Calculated properties

Calculations on the Σ3 (110)/(114)[1$\bar{1}$0] asymmetric tilt GB in B1-TaC with RPBE (remark: not checked against measurements; the cut leaves faces that lie above the crystal's plain ones) yield a work of separation, W$_{sep}$ of 4.10 J m⁻². With HSE06, we obtain for the Σ9 (771)/(-5-57)[1-10] asymmetric tilt grain boundary in diamond-cubic Si (remark: not checked against measurements; a lower structure may exist; may depend on the cell's size) a work of separation, W$_{sep}$ of 2.80 J m⁻². With r²SCAN, we obtain for the fcc Cu(111) / 6.8 O atoms per nm² / hcp Ru(0001) junction (listed from the bottom up, matched at 13:12 surface cells, strained by up to 1.4%, each crystal's close-packed rows turned from the last one's by 16°) (remark: this method missed its lab check; an idealized interface; the parted faces rebuild; a lower structure may exist) a work of separation W$_{sep}$ at the weakest plane of 1.78 J m⁻². With PBEsol, we obtain for the Σ17 (223) symmetric tilt CSL boundary about the [1$\bar{1}$0] axis in fcc Rh (remark: not checked against measurements) a work of separation, W$_{sep}$ of 4.14 J m⁻². With r²SCAN, we obtain for the bcc W(110)/fcc Cu(111) interface with 7 C atoms/nm² (stack given from the bottom upwards, 14:18 matched surface cells, coherency strain up to 1.3%, azimuthal misorientation 6° between successive crystals' close-packed rows) (remark: this method missed its lab check; an idealized interface; a lower structure may exist) a work of separation W$_{sep}$ at the weakest plane of 2.69 J m⁻². Calculations on the Σ3(22$\bar{1}$)/(001)[1$\bar{1}$0] asymmetric tilt boundary of body-centered cubic tantalum with r²SCAN (remark: not checked against measurements) yield a work of separation, W$_{sep}$ of 4.63 J m⁻². With HSE06, we obtain for the (212) twin boundary in m-HfO$_2$ (remark: not checked against measurements) a work of separation, W$_{sep}$ of 1.48 J m⁻². Calculations on the Σ21 (111) twist grain boundary in fcc Ag with PBEsol (remark: not checked against measurements) yield a work of separation, W$_{sep}$ of 1.78 J m⁻². With RPBE, we obtain for the (42$\bar{6}$1) twin boundary in WC-type MoP (remark: not checked against measurements) a work of separation, W$_{sep}$ of 2.66 J m⁻². Calculations on the Σ59 (553)[1-10] symmetric tilt grain boundary in fluorite CoSi2 with r²SCAN (remark: not checked against measurements; may include another fault beside the boundary; a lower structure may exist; may depend on the cell's size) yield a work of separation, W$_{sep}$ of 2.69 J m⁻². Calculations on the Σ59 (7-13)[11-2] symmetric tilt grain boundary in CsCl-type RhAl with RPBE (remark: not checked against measurements) yield a work of separation, W$_{sep}$ of 2.56 J m⁻². Calculations on the Σ5 (001) twist grain boundary in bcc Nb with RPBE (remark: not checked against measurements) yield a work of separation, W$_{sep}$ of 3.15 J m⁻². With r²SCAN, we obtain for Σ5 [001](210) symmetric tilt grain boundary in fcc Ir (remark: not checked against measurements) a work of separation, W$_{sep}$ of 5.07 J m⁻². Calculations on the [001] symmetric tilt grain boundary Σ17(410) of body-centred cubic Mo with r²SCAN (remark: not checked against measurements) yield a work of separation, W$_{sep}$ of 4.69 J m⁻². With PBEsol, we obtain for the Σ49 (853)[-111] symmetric tilt grain boundary in fcc Cu (remark: not checked against measurements) a work of separation, W$_{sep}$ of 2.89 J m⁻². Calculations on the Σ99 (557)[1-10] symmetric tilt grain boundary in diamond-cubic Ge with r²SCAN (remark: not checked against measurements; a lower structure may exist; may not be converged; may depend on the cell's size) yield a work of separation, W$_{sep}$ of 2.00 J m⁻². With RPBE, we obtain for the Σ27 (115)[1-10] symmetric tilt grain boundary in CsCl-type RuAl (remark: not checked against measurements) a work of separation, W$_{sep}$ of 3.16 J m⁻². With PBEsol, we obtain for the Σ21 (4-21)[11-2] symmetric tilt grain boundary in bcc W (remark: not checked against measurements) a work of separation, W$_{sep}$ of 5.30 J m⁻². Calculations on the (103)[010] symmetric tilt grain boundary in C11b WSi2 with r²SCAN (remark: not checked against measurements) yield a work of separation, W$_{sep}$ of 4.23 J m⁻². With HSE06, we obtain for the Σ21 (4-21)[11-2] symmetric tilt grain boundary in rock-salt MgO (remark: not checked against measurements) a work of separation, W$_{sep}$ of 2.11 J m⁻². With PBEsol, we obtain for the Σ5 (430)/(100)[001] asymmetric tilt grain boundary in fluorite NiSi2 (remark: not checked against measurements) a work of separation, W$_{sep}$ of 2.15 J m⁻². With RPBE, we obtain for the Σ9 (114)[1-10] symmetric tilt grain boundary in rock-salt TiN (remark: not checked against measurements) a work of separation, W$_{sep}$ of 1.66 J m⁻². Calculations on the Al/Al via interface, fcc (111) on both sides, with 8 F atoms/nm² at the interface (sequence given from the bottom, parallel close-packed rows, twinned leads) with RPBE (remark: the same calculation in r2SCAN missed its lab check; an idealized interface; the parted faces rebuild; a small or negative work is unsure) yield a work of separation W$_{sep}$ at the weakest plane of 0.10 J m⁻². With r²SCAN, we obtain for the (312) twin boundary in θ-CuAl2 (remark: not checked against measurements; the cut leaves faces that lie above the crystal's plain ones) a work of separation, W$_{sep}$ of 2.34 J m⁻².